Computed values

compound & symmetry & system & theory & remark & result \\
\hline
amorphous Al2O3 film on amorphous SiO2 & - & O atom (bonded to 3 Al at 1.72 to 1.96 Å; 3.1 Å from the defect's centre; 5.2 Å into the amorphous Al2O3 from the interface) at an O vacancy (charge -2; 4.4 Å into the amorphous Al2O3 from the interface) in a stack & HSE06 ΔSCF & atoms' shifts narrowly missed their lab check; one small model of the interface; includes a wider rearrangement of the stack & core-level O 1s binding-energy shift (relative to the same atom without the defect) 0.07 eV \\
monoclinic-phase HfO2(010) capacitor with Mo(110) electrodes and 5.6 excess O atoms per nm² & - & O atom (bonded to 2 Hf at 2.18 to 2.22 Å and 2 Mo at 2.19 to 2.25 Å; 1.7 Å into the monoclinic HfO2(010) from the electrode's outer plane) in a stack & PBEsol ΔSCF on r2SCAN geometries & atoms' shifts narrowly missed their lab check; one small model of the interface; the shift's zero is unsure by a few tenths of an eV & core-level O 1s binding-energy shift (relative to the mean line 3 to 5.5 Å from the metal in the monoclinic HfO2(010)) -0.35 eV; initial-state part of the O 1s shift (relative to the mean line 3 to 5.5 Å from the metal in the monoclinic HfO2(010)) 0.36 eV; final-state (screening) part of the O 1s shift (relative to the mean line 3 to 5.5 Å from the metal in the monoclinic HfO2(010)) -0.71 eV \\
clean MgO(100) & - & O atom (bonded to H and C, and to Mg of the surface; donating an H bond to O) of intact adsorbed MeOH, adsorption density 0.71 nm⁻² & r2SCAN ΔSCF on r2SCAN+rVV10 geometries & not checked against measurements & core-level O 1s binding-energy shift (relative to O bonded to H and C in gaseous MeOH) -1.63 eV; initial-state part of the O 1s shift (relative to O bonded to H and C in gaseous MeOH) 0.04 eV; final-state (screening) part of the O 1s shift (relative to O bonded to H and C in gaseous MeOH) -1.67 eV \\
SiO2/4H-SiC(11-20) stack & - & O atom (bonded to 2 Si at 1.65 to 1.68 Å with an angle of 121°; 4.9 Å from the defect's centre; 0.7 Å into the amorphous SiO2 from the interface) at an O vacancy (charge 0; 0.6 Å into the amorphous SiO2 from the interface) in a stack & HSE06 ΔSCF & atoms' shifts narrowly missed their lab check; one small model of the interface & core-level O 1s binding-energy shift (relative to the same atom without the defect) 0.00 eV \\
film of Al2O3 on SiO2-covered Si(001) & - & O atom (bonded to 4 Al at 1.77 to 2.02 Å; 2.7 Å into the amorphous Al2O3 from the SiO2/Al2O3 interface nearest the channel's lower face) in a stack & PBEsol ΔSCF on HSE06 geometries & atoms' shifts narrowly missed their lab check; one small model of the interface; includes this model's interface dipole & core-level O 1s binding-energy shift (relative to the mean line inside the amorphous SiO2 on the channel's upper face) -0.28 eV; initial-state part of the O 1s shift (relative to the mean line inside the amorphous SiO2 on the channel's upper face) -0.09 eV; final-state (screening) part of the O 1s shift (relative to the mean line inside the amorphous SiO2 on the channel's upper face) -0.19 eV \\
sandwich of non-crystalline Al2O3 between tungsten (110) slabs enriched in oxygen by 6.2 atoms per nm² & - & O atom (bonded to 2 Al at 1.84 to 1.85 Å and 1 W at 2.17 Å; 3.1 Å from the defect's centre; 2.2 Å into the amorphous Al2O3 from the electrode's outer plane) at Al on W's site (in the electrode's outer plane) in a stack & LAK ΔSCF on r2SCAN geometries & atoms' shifts narrowly missed their lab check; one small model of the interface; the stack has a lower, rebuilt form; includes a wider rearrangement of the stack & core-level O 1s binding-energy shift (relative to the same atom without the defect) -0.13 eV \\
amorphous HfO2 film on amorphous In3GaZn2O8 & - & O atom (bonded to 1 H at 0.97 Å, 2 Hf at 2.17 to 2.27 Å and 1 Zn at 2.22 Å; bonded to the added H; 1.2 Å into the amorphous HfO2 from the interface) at an O vacancy with added H (charge +1; 0.4 Å into the amorphous HfO2 from the interface) in a stack & r2SCAN ΔSCF on HSE06 geometries & atoms' shifts narrowly missed their lab check; one small model of the interface; atoms move off their sites; the passivant doesn't stay bonded at the defect; includes this model's interface dipole & core-level O 1s binding-energy shift (relative to the mean line inside the amorphous In3GaZn2O8 without the defect) 1.31 eV \\
(101)-oriented α-cristobalite SiO2 with a single-silanol surface concentration of 4.9 × 10¹⁴ cm⁻² & - & O atom (in a molecule with no bond to the surface; bonded to H and P; donating an H bond to O; one of 2 alike) of intact adsorbed BuPO3H2, adsorption density 0.61 nm⁻² & r2SCAN ΔSCF on r2SCAN+rVV10 geometries & not checked against measurements & core-level O 1s binding-energy shift (relative to O bonded to H and P in gaseous BuPO3H2) -0.82 eV; initial-state part of the O 1s shift (relative to O bonded to H and P in gaseous BuPO3H2) 0.13 eV; final-state (screening) part of the O 1s shift (relative to O bonded to H and P in gaseous BuPO3H2) -0.95 eV \\
amorphous In-Ga-Zn-O (In:Ga:Zn = 4:2:3) & - & O atom (of a hydroxyl; neighbours In at 2.11 Å (which has 6 O), Zn at 2.17 Å (5 O), In at 2.27 Å (6 O); H at 1.003 Å; 1.0 Å from the defect) at interstitial H (charge -1; as a hydroxyl; nearest metals In at 2.6 Å, In at 2.8 Å, Zn at 2.8 Å, In at 2.9 Å and Zn at 3.0 Å) & LAK ΔSCF on r2SCAN geometries & a learned potential made the glass; it may ionize in a larger cell; metals trap two of the electrons, and in HSE06 such forms are almost never as stable as charge +1; without the cell's charged background, about 0.2 eV higher per unit of positive charge & core-level O 1s binding-energy shift (relative to its element's mean in the defect-free film) 0.63 eV \\
4H-SiC & - & O_C–B_C complex, 4H polytype, charge -1, on the C site with 4 Si at 1.89 Å, atom: O with 2 Si at 1.67 Å, part of the defect & HSE06 ΔSCF on r2SCAN geometries & such values missed their lab check & core-level O 1s binding-energy shift (relative to O on C's site at charge +2) -3.26 eV \\
amorphous In-Ga-Zn-O (In:Ga:Zn = 1:3:2) & - & O atom (neighbours Zn at 1.93 Å (which has 4 O), Zn at 1.98 Å (4 O), Zn at 1.99 Å (4 O), Zn at 2.00 Å (4 O)), melt-quench model no. 7, without defects & LAK ΔSCF on r2SCAN geometries & not checked against measurements; a learned potential made the glass & core-level O 1s binding-energy shift (relative to its element's mean in the defect-free film) -0.50 eV \\
α-Al2O3 & - & H_i–Zn_Al complex, charge 0, atom: O with 3 Al at 1.82 to 1.88 Å and 1 Zn at 2.28 Å, 2.3 Å from the defect & PBEsol ΔSCF on r2SCAN geometries & such values missed their lab check & core-level O 1s binding-energy shift (relative to the perfect crystal) -0.49 eV \\
amorphous In-Ga-Zn-O (In:Ga:Zn = 2:1:1) & - & O atom (neighbours Ga at 2.03 Å (which has 5 O), In at 2.03 Å (4 O), In at 2.27 Å (5 O), In at 2.28 Å (5 O); 2.56 Å from the defect) at an O vacancy holding one H (charge +1; as H on metal; the missing O was bonded to 4 In; nearest metals In at 2.0 Å, In at 2.3 Å, In at 2.5 Å, In at 2.7 Å and In at 3.6 Å) & r2SCAN ΔSCF & not checked against measurements; a learned potential made the glass; without the cell's charged background, about 0.2 eV higher per unit of positive charge & core-level O 1s binding-energy shift (relative to its element's mean in the defect-free film) 0.54 eV \\
TiN(111) slab capped by a complete O plane in place of the next N plane, with one O–H bond per three capping O atoms & - & O atom (bonded to 3 Ti of the surface) of adsorbed atomic O, adsorption density 1.08 nm⁻² & RPBE ΔSCF on r2SCAN+rVV10 geometries & not checked against measurements; an idealized termination; a bond of the surface opens & core-level O 1s binding-energy shift (relative to O bonded to 2 H in gaseous H2O, after adding the adsorbate-free surface's work function) -5.99 eV \\
monoclinic HfO2(010) between W(110) electrodes & - & O atom (bonded to 2 Hf at 2.08 to 2.18 Å and 2 W at 2.18 to 2.22 Å; 1.7 Å into the monoclinic HfO2(010) from the electrode's outer plane) in a stack & r2SCAN ΔSCF & atoms' shifts narrowly missed their lab check; one small model of the interface; the shift's zero is unsure by a few tenths of an eV & core-level O 1s binding-energy shift (relative to the mean line 3 to 5.5 Å from the metal in the monoclinic HfO2(010)) 0.33 eV \\
rutile SnO2 & P42/mnm & Zn on Sn's site, charge -2, atom: O with 2 Sn at 1.99 to 2.01 Å and 1 Zn at 2.11 Å, 2.1 Å from the defect & r2SCAN ΔSCF & such values missed their lab check & core-level O 1s binding-energy shift (relative to the perfect crystal) -1.52 eV; initial-state part of the O 1s shift (relative to the perfect crystal) -1.53 eV; final-state (screening) part of the O 1s shift (relative to the perfect crystal) 0.01 eV \\
amorphous InGaZnO4 with a low mass density of 5.24 g cm⁻³ & - & O atom (neighbours Ga at 1.90 Å (which has 4 O), Ga at 1.95 Å (4 O), Zn at 2.11 Å (4 O), In at 2.27 Å (6 O)), melt-quench model no. 6, without defects & LAK ΔSCF on r2SCAN geometries & not checked against measurements; a learned potential made the glass & core-level O 1s binding-energy shift (relative to its element's mean in the defect-free film) 0.85 eV \\
amorphous ternary oxide containing indium and zinc in a mole ratio of 1 to 3 & - & O atom (of a hydroxyl; neighbours Zn at 1.96 Å (which has 4 O), Zn at 2.10 Å (5 O), Zn at 2.13 Å (4 O); H at 0.981 Å; 0.98 Å from the defect) at interstitial H (charge +1; as a hydroxyl; nearest metals Zn at 2.5 Å, Zn at 2.5 Å, Zn at 2.6 Å, Zn at 2.6 Å and Zn at 2.6 Å) & LAK ΔSCF on r2SCAN geometries & a learned potential made the glass; includes a lasting rearrangement of the glass; without the cell's charged background, about 0.2 eV higher per unit of positive charge & core-level O 1s binding-energy shift (relative to its element's mean in the defect-free film) 1.64 eV \\
amorphous Al2O3 layer between (001)-oriented TiN electrodes with an additional 5.2 oxygen atoms per square nanometre & - & O atom (bonded to 1 Al at 1.81 Å and 2 Ti at 1.88 to 1.97 Å; 3.0 Å from the defect's centre; 1.8 Å into the amorphous Al2O3 from the electrode's outer plane) at interstitial O (2.1 Å into the amorphous Al2O3 from the electrode's outer plane) in a stack & LAK ΔSCF on r2SCAN geometries & atoms' shifts narrowly missed their lab check; one small model of the interface; the stack has a lower, rebuilt form; includes a wider rearrangement of the stack; atoms move off their sites; the shift's zero is unsure by a few tenths of an eV & core-level O 1s binding-energy shift (relative to the mean line 3 to 5.5 Å from the metal in the amorphous Al2O3 without the defect) -0.54 eV \\
diamond cubic Si & No. 227 & O_i–As_Si complex, charge +1, atom: O with 2 Si at 1.60 to 1.63 Å, part of the defect & r2SCAN ΔSCF & such values missed their lab check; one k-point can split like atoms by about 0.3 eV & core-level O 1s binding-energy shift (relative to interstitial O at charge 0) 0.50 eV; initial-state part of the O 1s shift (relative to interstitial O at charge 0) 0.49 eV; final-state (screening) part of the O 1s shift (relative to interstitial O at charge 0) 0.01 eV \\
HfO2/SiO2 (both amorphous) between (001)-oriented TiN electrodes with O added at an areal density of 1.7 nm⁻² & - & O atom (bonded to 4 Hf at 2.08 to 2.49 Å; 3.6 Å from the defect's centre; 4.1 Å into the amorphous HfO2 from the electrode's outer plane) at interstitial N (2.1 Å into the amorphous HfO2 from the electrode's outer plane) in a stack & LAK ΔSCF on r2SCAN geometries & atoms' shifts narrowly missed their lab check; one small model of the interface; includes a wider rearrangement of the stack; the shift's zero is unsure by a few tenths of an eV & core-level O 1s binding-energy shift (relative to the mean line 3 to 5.5 Å from the metal in the amorphous HfO2 without the defect) -0.49 eV \\
amorphous In-Ga-Zn oxide (In:Ga:Zn = 1:3:6) & - & O atom (of a hydroxyl; neighbours Zn at 1.93 Å (which has 4 O), Zn at 1.98 Å (4 O); H at 0.980 Å; 0.98 Å from the defect) at interstitial H (charge -1; as a hydroxyl; nearest metals Zn at 2.4 Å, Zn at 2.5 Å, Zn at 2.6 Å, Ga at 2.6 Å and Zn at 3.0 Å) & LAK ΔSCF on r2SCAN geometries & a learned potential made the glass; metals trap two of the electrons, and in HSE06 such forms are almost never as stable as charge +1; includes a lasting rearrangement of the glass; without the cell's charged background, about 0.2 eV higher per unit of positive charge & core-level O 1s binding-energy shift (relative to its element's mean in the defect-free film) 1.01 eV \\
clean InP(110) & - & O atom (bonded to H and C, and to In of the surface) of intact adsorbed EtOH, adsorption density 0.68 nm⁻² & r2SCAN ΔSCF on r2SCAN+rVV10 geometries & not checked against measurements & core-level O 1s binding-energy shift (relative to O bonded to H and C in gaseous EtOH) -0.70 eV; initial-state part of the O 1s shift (relative to O bonded to H and C in gaseous EtOH) 1.94 eV; final-state (screening) part of the O 1s shift (relative to O bonded to H and C in gaseous EtOH) -2.64 eV \\
HfO2/SiO2 on Si(001) (model 2) & - & O atom (bonded to 2 Si at 1.62 to 1.70 Å with an angle of 129°; 3.3 Å from the defect's centre; 1.1 Å into the amorphous SiO2 from the Si/SiO2 interface at the channel's lower face) at a Si dangling bond (backed by three Si) (charge -1; 0.3 Å into the Si from the Si/SiO2 interface at the channel's lower face) in a stack & HSE06 ΔSCF & atoms' shifts narrowly missed their lab check; one small model of the interface & core-level O 1s binding-energy shift (relative to the mean line inside the amorphous SiO2 on the channel's upper face without the defect) -1.62 eV \\
clean RuAl(110) & - & O atom (bonded to C and Si, and to Al of the surface; one of 2 alike) of intact adsorbed Si(OEt)4, adsorption density 1.00 nm⁻² & PBEsol ΔSCF on r2SCAN+rVV10 geometries & not checked against measurements; at best metastable, as a reacted form is lower & core-level O 1s binding-energy shift (relative to O bonded to C and Si in gaseous Si(OEt)4, after adding the adsorbate-free surface's work function) -1.25 eV \\
(2×2)-O_hcp/Ru(0001) at θ_O = 0.25 & - & O atom (bonded to H and C; donating an H bond to O) of intact adsorbed acetic acid, adsorption density 0.99 nm⁻² & r2SCAN ΔSCF on r2SCAN+rVV10 geometries & not checked against measurements & core-level O 1s binding-energy shift (relative to O bonded to H and C in gaseous AcOH, after adding the adsorbate-free surface's work function) -1.64 eV; initial-state part of the O 1s shift (relative to O bonded to H and C in gaseous AcOH, after adding the adsorbate-free surface's work function) 1.02 eV; final-state (screening) part of the O 1s shift (relative to O bonded to H and C in gaseous AcOH, after adding the adsorbate-free surface's work function) -2.66 eV \\
amorphous ternary oxide containing gallium and zinc in a mole ratio of 1 to 2 & - & O atom (of those within 4 Å) whose 1s level changes most at an O vacancy (charge +2) & r2SCAN ΔSCF & not checked against measurements; a learned potential made the glass; without the cell's charged background, about 0.2 eV higher per unit of positive charge; most sites include a lasting rearrangement of the glass & core-level O 1s binding-energy shift (relative to its element's mean in the defect-free film, mean over 7 sites) 0.52 eV; core-level O 1s binding-energy shift (relative to its element's mean in the defect-free film, lowest of 7 sites) -0.04 eV; core-level O 1s binding-energy shift (relative to its element's mean in the defect-free film, highest of 7 sites) 1.25 eV \\
amorphous In-Ga-Zn-O (In:Ga:Zn = 1:1:4) & - & O atom (neighbours Ga at 1.83 Å (which has 4 O), Zn at 1.98 Å (4 O), In at 2.14 Å (5 O)), melt-quench model no. 3, without defects & HSE06 ΔSCF on r2SCAN geometries & not checked against measurements; a learned potential made the glass & core-level O 1s binding-energy shift (relative to its element's mean in the defect-free film) -0.23 eV \\
monoclinic HfO2 & No. 14 & Ta_i, charge -1, atom: O with 3 Hf at 2.10 to 2.18 Å and 1 Ta at 2.20 Å, 2.2 Å from the defect & PBEsol ΔSCF on r2SCAN geometries & such values missed their lab check & core-level O 1s binding-energy shift (relative to the same site in the perfect crystal) 0.28 eV; core-level O 1s binding-energy shift (relative to the mean over O's sites in the perfect crystal) 0.04 eV \\
amorphous In-Ga-Zn oxide (In:Ga:Zn = 3:1:1) & - & O atom (of a hydroxyl; neighbours In at 2.12 Å (which has 7 O), In at 2.18 Å (6 O); H at 0.992 Å; 0.99 Å from the defect) at interstitial H (charge +1; as a hydroxyl; nearest metals In at 2.4 Å, In at 2.8 Å, Zn at 2.8 Å, In at 2.8 Å and In at 2.9 Å) & r2SCAN ΔSCF & a learned potential made the glass; without the cell's charged background, about 0.2 eV higher per unit of positive charge & core-level O 1s binding-energy shift (relative to its element's mean in the defect-free film) 0.97 eV \\
amorphous ternary oxide containing indium and zinc in a mole ratio of 5 to 1 & - & O atom (neighbours In at 2.08 Å (which has 5 O), In at 2.12 Å (5 O), In at 2.24 Å (6 O), In at 2.27 Å (6 O); 3.43 Å from the defect) at an O vacancy (charge +2; the missing O was bonded to 4 In; nearest metals In at 2.3 Å, In at 2.5 Å, In at 2.6 Å, In at 2.7 Å and Zn at 3.2 Å) & r2SCAN ΔSCF & not checked against measurements; a learned potential made the glass; without the cell's charged background, about 0.2 eV higher per unit of positive charge & core-level O 1s binding-energy shift (relative to its element's mean in the defect-free film) 0.14 eV \\
glassy Ga2O3 & - & O atom (neighbours Ga at 1.83 Å (which has 4 O), Ga at 1.91 Å (5 O), Ga at 1.93 Å (6 O)), melt-quench model no. 2, without defects & r2SCAN ΔSCF & not checked against measurements; a learned potential made the glass & core-level O 1s binding-energy shift (relative to its element's mean in the defect-free film) 0.06 eV \\